| formula | space group | system | functional | remark | result |
|---|---|---|---|---|---|
| ScNiCoIn | F-43m | - | r²SCAN | - | volume 15.2 Å³/atom |
| Cd<sub>4</sub>ZnSTe<sub>4</sub> | R3m, No. 160 | -1.5% (11-20) biaxial strain, out-of-plane dimension fixed | Stillinger-Weber (force field) | - | energy relative to the unstrained cell 4.952 meV/atom; mean in-plane stress, positive in tension -1.761 GPa |
| MgYIn<sub>2</sub>O | P4/mmm, No. 123 | - | BEEF-vdW | - | volume 23.9 Å³/atom |
| RuRhPtAl<sub>3</sub> | Amm2, No. 38 | - | vdW-DF-cx | - | density of states within about 0.2 eV of the Fermi level 0.220 states/eV per atom |
| CaCo<sub>2</sub>SiSb | I4mm, No. 107 | - | HISS | - | density of states within about 0.2 eV of the Fermi level 0.198 states/eV per atom |
| AuIn | P6<sub>3</sub>/mmc, No. 194 | - | PET-OMat-S (machine-learned potential) | - | volume 23.6 Å³/atom |
| La<sub>2</sub>Sc<sub>3</sub>In<sub>2</sub>N<sub>7</sub> | R3m, No. 160 | cell parameters taken from Y<sub>2</sub>Sc<sub>3</sub>In<sub>2</sub>N<sub>7</sub> | GGA-PBEsol | doubtful | mean electronic relative permittivity 11.81; long-wavelength refractive index (mean over directions) 3.437 |
| SrAg<sub>2</sub>GeS<sub>4</sub> | I222, No. 23 | - | GGA-PBEsol | without LO-TO splitting | highest zone-center phonon 384 cm-1 |
| SnSi<sub>6</sub>C | P-42m, No. 111 | -1.2% (001) biaxial strain | HSEsol | - | volume 18.0 Å³/atom |
| Cu<sub>2</sub>TlGaS<sub>4</sub> | I-4, No. 82 | - | MS0 | - | formation energy -0.38 eV/atom |
| Ca<sub>2</sub>NbN<sub>3</sub> | C2/c, No. 15 | - | GGA-PBEsol | - | formation energy -1.29 eV/atom |
| Ca<sub>2</sub>ZrPbO<sub>6</sub> | R3, No. 146 | - | MS-PBEl | doubtful | hole mass (harmonic mean over directions) 2.520 m_e |